{"formula": "bare (010) surface of NiSi (space group Pnma, b < a and b < c)", "case": "surface Ni atom (bonded to H and 4 Si, and to Si of the adsorbate; 0.1 Å above the adsorbate-free surface's top heavy atom) beside reacted SiH3 (split into SiH2 (on Ni and Si) and H (on Si)), at a coverage of 0.89/nm²", "xc": "RPBE ΔSCF on r2SCAN+rVV10 geometries", "remark": "its lab check passed, but had no case like this; the thin slab distorts; the surface is metastable, as it has a lower form; its calibration, in a metal, may not carry over; other products may be lower", "Ni 2p3/2 core-electron binding energy (CEBE) from E_F on a scale anchored to one measured line [eV]": 853.00}
{"formula": "NiAl(110) (clean surface)", "case": "surface Ni atom (bonded to 6 Al and 4 Ni, and to C of the adsorbate; 0.1 Å below the adsorbate-free surface's top heavy atom) beside intact adsorbed CF3COOH, at a coverage of 1.08/nm²", "xc": "RPBE ΔSCF on r2SCAN+rVV10 geometries", "remark": "its lab check passed, but had no case like this", "Ni 2p3/2 core-electron binding energy (CEBE) from E_F on a scale anchored to one measured line [eV]": 853.06, "nickel 2p3/2 core-electron binding energy shift (ΔCEBE) from the same level in the substrate [eV]": 0.19}